With r2SCAN+rVV10, we obtain for BiBr$_2$Cl (C2/m) a mean force-constant self-term for Bi of 119 N/m, a mean force-constant self-term for Br of 53 N/m and a mean force-constant self-term for Cl of 51 N/m.